{"compound": "SrFeSn3", "space_group": "I4mm", "method": "r²SCAN", "calculated band gap [eV]": 0.00}
{"compound": "HfTiNi4Si4", "space_group": "Cmmm", "method": "r²SCAN", "calculated band gap [eV]": 0.00}